Computed values

- Mn diffusion in the Cu bulk: PBEsol (remark: the same calculation in r2SCAN missed its lab check) substitutional Mn energy relative to the most stable Mn site there 0.00 eV, energy of the Mn–vacancy complex on Cu sites above the most stable Mn configuration there 1.25 eV
- Mn atom migration along the coincidence-matched Cu(111)/TiN(111) heterointerface with N-terminated TiN, 4:3 supercell match, relative rotation 30°, with the strain (-2.4% and -2.4%) applied to TiN: r2SCAN (remark: this method missed its lab check; an idealized interface) substitutional Mn energy relative to the most stable Mn site there 0.00 eV, energy of the Mn–vacancy complex on Cu sites above the most stable Mn configuration there 0.16 eV